Simulation summary

Crystal; Theory; Remark; Result
protonolysis reaction Co(CH₂CHCH₂)(CO)₃ + (CH₃)₃CNH₂ → Co((CH₃)₃CNH)(CO)₃ + CH₃CHCH₂ in the gas phase; ωB97M-V//ωB97X-D3(BJ); this method missed its lab check on activation energies; ΔH‡(298 K) relative to separated reactants on the singlet surface 117.4 kJ/mol
oxygen-transfer redox reaction NiCl₂(g) + N₂O(g) → NiOCl₂(g) + N₂(g); CCSD(T)//ωB97X-D3(BJ); "the same calculation in ωB97M-V missed its lab check on activation energies; a far lower saddle may exist; its basis overbinds saddles with such heavy atoms, so the barrier is probably too low"; activation enthalpy at 298 K (from separated reactants, quintet path) 272.4 kJ/mol
gas-phase reaction Nb(NH₂)₂Cl₃ + NH₃ → Nb(NH₂)₃Cl₂ + HCl; ωB97M-V//ωB97X-D3(BJ); "this method missed its lab check on activation energies; the saddle lies below the separated products"; ΔH‡(298 K) relative to separated reactants on the singlet surface 27.8 kJ/mol
the gas-phase abstraction Hf(CH3O)4 + F → Hf(CH3O)3(HCHO) + HF; ωB97M-V//ωB97X-D3(BJ); "this method missed its lab check on activation energies; the saddle lies below the separated products"; activation enthalpy at 298 K relative to the separated reactants on the doublet surface -180.4 kJ/mol